{"compound": "low-density amorphous InGaZnO4 (5.53 g/cm³) with one O atom replaced by F", "system": "O site with bonds of 1.82 Å to Zn, 1.90 Å to Ga, and 2.21 and 2.49 Å to In before substitution", "method": "HSE06 (relaxed in HSE06)", "remark": "a learned potential made the glass; not checked against measurements; one site in one model", "Fermi level, counted upwards from the conduction band minimum, at which the ion takes two electrons and parts into a neutral O vacancy and a distant ion (charge +1) [eV]": 0.25}
{"compound": "reaction N2* → 2 N* on Mo/Si-terminated tetragonal MoSi2(110)", "method": "optB88-vdW//rev-vdW-DF2", "remark": "not checked against measurements", "reaction energy with each species adsorbed separately [eV]": -1.77}